Calculated properties

With vdW-DF-cx, we obtain for ZrSnGeSiO8 (P-1) (remark: doubtful: it includes the strain energy of another functional's geometry) an energy of mixing from SnGe2SiO8 and Zr2SnSiO8 in the P-1 structure of 1.070 meV/atom.